| formula | system | functional | remark | ΔE for anion relaxation from the neutral equilibrium structure [eV] |
|---|---|---|---|---|
| gaseous Ir(PH3) | name: (phosphine)iridium | ωB97M-V//ωB97X-D3(BJ) | a ground state's spin is unsure | -0.08 |
| gaseous Nb(NtBu)H | name: (tert-butylimido)hydridoniobium | ωB97M-V//ωB97X-D3(BJ) | a ground state's spin is unsure; spin-contaminated | -0.09 |
| gaseous Mo(EtCp)(CO) | name: carbonyl(ethylcyclopentadienyl)molybdenum | ωB97M-V//ωB97X-D3(BJ) | a ground state's spin is unsure; spin-contaminated | -0.05 |
| gaseous NbOF | name: fluorooxoniobium | ωB97M-V//ωB97X-D3(BJ) | a ground state's spin is unsure; spin-contaminated | -0.18 |